HfMnPd$_2$ [Fm-3m] by DFT (r2SCAN) -> density 11.13 g/cm³, energy above competing phases 52 meV/atom, cohesive energy 5.04 eV/atom, states at Fermi level 0.61 per eV per atom
K4GeV7O20 [Pc] by r2SCAN+U -> computed band gap 1.31 eV
MnTe [P4/nmm] by DFT (r2SCAN) -> energy of formation -0.61 eV/atom; vs experimental value: MnTe (P63/mmc): formation enthalpy -26.6 kcal/mol (298 K, calorimetry)
Heusler Co$_2$VSi by DFT (r2SCAN) -> energy of formation -0.47 eV/atom
Gd$_2$MgNi$_2$ [P4/mbm] by DFT (r2SCAN) (remark: the magnetic order is undecided) -> largest atomic moment 7.10 μB, size of the spin polarisation at Fermi level 0.0 %
EuSc4S5 [No. 166] by DFT (r2SCAN) -> energy of formation -2.16 eV/atom
MnCoIrSi [F-43m], transition: Curie by PBE force theorem -> Curie-Weiss temperature by the force theorem 955 K, magnon bandwidth by the force theorem 514 meV, spin-wave stiffness by the force theorem 656 meV Å²
Li2S [P4/nmm] by hybrid DFT (HSE06) -> energy of formation -1.37 eV/atom; vs experimental value: Li2S (Fm-3m): formation enthalpy -446.6 kJ/mol, or -1.543 eV/atom (298 K)
CaAlSiN$_3$ [Pc] by DFT (r2SCAN) -> energy of formation -1.47 eV/atom
TbBi$_2$O$_4$I [P4/mmm] by DFT (PBE) (remark: 4f levels left out) -> computed least direct gap 1.76 eV
KLi$_6$AsSe$_2$ [P4/nmm] by hybrid DFT (HSE06) -> computed band gap 2.42 eV
Ca(BF$_4$)Br [R3m] by DFT (r2SCAN) -> volume 18.5 Å³/atom
NaCaSb [F-43m] by an optimally tuned hybrid (PBE-based) -> tuned share of exact exchange at short range 42.4 %, spread of the Wannier function that it's tuned on 3.54 Å²
AlCrO$_2$(OH)$_2$ [P3m1] by r2SCAN+rVV10 -> net moment 0.00 μB/atom
SrSiO3 [Pbcm] by r2SCAN+rVV10 -> shear modulus 30.9 GPa, Young's modulus 82.9 GPa
MnF$_3$ [C2/c], element: Mn by r2SCAN+U+V (U and V by linear response) -> largest moment of an atom by r2SCAN+U+V 3.33 μB
Os$_2$Be [Pnma] by DFT (r2SCAN) -> net moment 0.00 μB/atom
hexagonal MnNiSi by r2SCAN+rVV10 -> largest atomic moment 3.39 μB, magnetisation 0.00 T, size of the spin polarisation at Fermi level 0.0 %, lead of parallel spins over the best other order -24 meV per magnetic atom; vs experimental value: MnNiSi (Pnma): saturation moment per atom 0.773 μB (300 K, at 20 kOe)
MgV2O4 [I41/a] by r2SCAN+U -> spin polarisation of a current along its best direction 0.0 %, largest altermagnetic splitting 0.00 eV, mean altermagnetic splitting 0.000 eV, lead of the best altermagnetic order over the best other -2.8 meV per magnetic atom
Mg$_5$PbBi$_2$ [I-4m2] by DFT (r2SCAN) -> density 5.25 g/cm³, energy above competing phases 4 meV/atom, cohesive energy 2.26 eV/atom
K$_3$NaFeCl$_6$ [R-3c] by r2SCAN+U+rVV10 -> computed band gap 3.26 eV
RhIn [P6/mmm] by DFT (r2SCAN) -> energy of formation -0.38 eV/atom
BaPtH6 [No. 166] by hybrid DFT (HSE06) -> computed band gap 3.74 eV
Cs$_2$Si$_2$O$_3$S$_2$ [Cmc2$_1$] by an optimally tuned hybrid (PBE-based) -> tuned share of exact exchange at short range 40.7 %, spread of the Wannier function that it's tuned on 2.57 Å²